First-principles data

formula & system & theory & remark & shortest gold–carbon distance [angstrom] & Au–P distance [angstrom] \\
\hline
gaseous AuMe3(PMe3)⁻ & doublet, in loosely held pieces, anion of: trimethyl(trimethylphosphine)gold & ωB97X-D3(BJ) & the ion is at best metastable & 2.117 & 4.443 \\